GGA-PBEsol predicts that Al substituting for Ru in Sr2TiRuO6 in Fm-3m (1 in 4) (remark: doubtful) has a density of states within about 0.4 eV of the Fermi level of 0.232 states/eV per atom. HSE gives a sulfur dopant on an arsenic site (SAs) in AgIn3As2Se2 in P-4m2 (1 in 8) a calculated widest gap near the Fermi level of 0.285 eV and a calculated gap between filled and empty levels of 0.000 eV. GGA-PBEsol gives ordered BaSi0.75Ge0.25N2 in P-4 an electron effective mass of 1.17 electron masses. BLYP gives a nickel dopant on a ruthenium site (NiRu) in Mg7Y3Ru in P63/mmc (1 in 4) (remark: doubtful: it includes the strain energy of another functional's geometry) a substitution energy of 0.33 eV. BLYP predicts that a (001) slab of LaRh4Sn6 in I-42m (4.8 Å film) has a density of states within about 0.2 eV of the Fermi level of 0.448 states/eV per atom. HISS predicts that a neutral Ni vacancy in NiAsS in P213 (24-atom cell) has a density of states within about 0.4 eV of the Fermi level of 0.283 states/eV per atom. HSE gives Ni3Ag3Al2 in Pmm2 a calculated band gap of 0.00 eV. DFT-LDA gives a (100) slab of Pd4Cu3In2 in C2/m (8.0 Å film) a work function of 4.78 eV. HSE gives Ag3Hg2In3Te8 in P-4 a formation energy of -0.38 eV per atom. GGA-PBEsol gives a (11-20) slab of CsCrTe2 in R-3m (6.2 Å film) a work function of 3.22 eV. HSE predicts that a (11-20) slab of Ti4AlGeN2 in P-6m2 (6.0 Å film) has a work function of 3.46 eV. DFT-LDA gives neutral antisite bismuth on the molybdenum sublattice (BiMo) in MoBiO4 in Pnc2 (24-atom cell) a density of states within about 0.4 eV of the Fermi level of 0.232 states/eV per atom, a net spin moment of the cell of 0.000 μB and a largest spin moment on one atom of 0.000 μB.